First-principles data

Task: estimate the HSE06 on r2SCAN geometries result for an In atom (bonded to 6 O at 2.11 to 2.39 Å) in a-InGaZnO4 (cooling rate 3 K/ps) (quenched sample no. 7, free of defects) (remark: such values missed their lab check, which had only other elements; a learned potential made the glass).
Answer: quadrupole coupling constant C_Q of ¹¹⁵In 256 MHz